{"formula": "InGa2AlAs4", "sg": "Cm", "xc": "DFT-PBEsol", "heat of formation [eV atom⁻¹]": -0.30}
{"formula": "ordered Ba0.5Sr0.5PdP", "sg": "P-3m1", "xc": "DFT-PBEsol", "elastic modulus C33 [GPa]": 105.8, "elastic modulus C44 [GPa]": 31.27, "intraband plasma frequency ωp (isotropic average) [eV]": 4.542, "Drude ħω_p (ab-plane component) [eV]": 5.513, "intraband plasma frequency ωp (E ∥ c) [eV]": 1.053, "(ρλ)_avg over directions [10⁻¹⁶ Ω m²]": 16.16}